First-principles data

| compound | symmetry | system | theory | density of states within about 0.4 eV of the Fermi level [states/eV per atom] |
|---|---|---|---|---|
| Ga1 Ir4 Y4 | C2/m, monoclinic | neutral yttrium-site vacancy (7-fold site), 27-atom cell | r2SCAN | 0.525 |
| Ni6SnSe2 | Cm | Bi substituting for Sn, 1 in 4 | r2SCAN | 0.721 |
| Se4 Ti5 | I4/m, tetragonal | bromine atom occupying a selenium lattice site, 1 in 12 | r2SCAN+SOC | 0.708 |
| C15 Mg2Th | - | - | HSE06 | 0.829 |
| N1 Rh1 Ti2 | R-3m, rhombohedral | phosphorus atom occupying a nitrogen lattice site, 1 in 7 | PBEsol | 0.702 |
| HfPdSi | P21/m | neutral Si vacancy (next to 6 Hf and 3 Pd), 36-atom cell | HSE06 | 0.275 |
| Mg4 Ni1 Rh3 | R-3m, rhombohedral | - | AM05 | 0.660 |
| Ag1 Ca6 Pd5 | Cmmm, orthorhombic | neutral calcium-site vacancy (next to 2 Ag, 6 Ca and 6 Pd), 36-atom cell | HSE12s | 0.326 |
| Ni1 Ru1 W2 | P4/mmm, tetragonal | palladium atom occupying a nickel lattice site, 1 in 8 | LDA | 0.619 |
| TiMo3Si2C6 | P3m1 | V substituting for Ti, 1 in 4 | PBEsol | 0.444 |
| Au1 Cu6 Sn5 | P-6m2, hexagonal | neutral tin-site vacancy (site 3 of 3), 36-atom cell | PBEsol | 0.373 |
| Nb3V8Ru | R3m | Ta substituting for Nb (next to 3 Nb, 1 Ru and 12 V), 11.1% Ta | r2SCAN | 0.788 |
| PdTeI | P42/mmc | Cu substituting for Pd, 1 in 8 | optB86b-vdW | 0.491 |
| Ta2V3W | R-3m | - | vdW-DF2 | 0.781 |
| Ni1 Si3 Zr2 | Fmmm, orthorhombic | neutral silicon-site vacancy (site 2 of 2), 24-atom cell | PBEsol | 0.454 |
| Al7 Ga1 La2 | P4mm, tetragonal | - | PBEsol | 0.454 |